First-principles data

hydrogenated amorphous carbon (a-C:H) with 36% H (modelled as C96H54), reaction C=C + HBr → C(Br)-CH of one molecule with one C=C bond, at one 1.37 Å bond picked for a low product, with the attacked C bonded to 1 H and 2 C, and the double bond's other C to 3 C at angles of 108° and 127° to the bond, with the molecule beside it, before it reacts by r²SCAN+rVV10 (remark: the glass is a bond-switching model; other bonds change too; the molecule is no longer intact at the start) => distance from the attacked C to the double bond's other C 1.55 Å, C···Br separation of the attacked centre and the guest molecule's Br 3.54 angstrom, distance between the attacking molecule's bromine and the transferring hydrogen 2.49 angstrom, distance from the double bond's other C to the transferred H 2.19 Å